Simulation summary

- CaSr4Ba (space group Amm2): HSE06 calculated E_gap 0.0 eV
- WSc7Si16 (space group P-1), close pair: MACE-MPA-0 (machine-learned potential) E(pair) − E(isolated defects) -0.007 eV
- Bi5Ga2Ba5 (110) surface (space group C2/m), 4.5 Å film: r2SCAN specific surface energy 0.5 J/m2
- Cd2Rb2OS2 (space group P-1): HSE06 calculated E_gap 2.7 eV
- RuLi4H6 (space group R-3c), neutral vacancy on the Ru sublattice, 44-atom cell, from the pure elements: r2SCAN formation energy 6.6 eV
- ScZr7 (space group Immm): HISS electronic density of states near the Fermi level (within about 0.2 eV) 0.383 states/eV per atom
- Al3GaIn3As7 (space group Imm2), neutral vacancy on the As sublattice (site 6 of 7), 28-atom cell, from the pure elements: PET-MAD-S 1.6 (machine-learned potential) formation energy 3.0 eV
- NbFr2SeBr5 (100) surface (space group I4mm), 11.3 Å film: HSE12 ionization potential (IP) 6.9 eV
- B3N2As (space group P3m1): r²SCAN+rVV10 electronic density of states near the Fermi level (within about 0.4 eV) 0.077 states/eV per atom
- Cd2Pb5Se2Te5 (space group Cm), As-on-Te substitution (site 4 of 5), 1 in 15: r²SCAN+rVV10 (remark: doubtful: the cells may differ in a second way, such as a distortion that only some of them made, so their differences needn't come from the stated change) calculated largest energy gap near the Fermi level 0.600 eV
- AlBNP (space group Pmc21), O-on-N substitution, 1 in 8: HSE06 (remark: doubtful: it includes the strain energy of another functional's geometry) substitutional energy -0.9 eV
- PtY8Se3S4 (space group R-3m), neutral H interstitial, 32-atom cell: HSE06 electronic density of states near the Fermi level (within about 0.4 eV) 0.352 states/eV per atom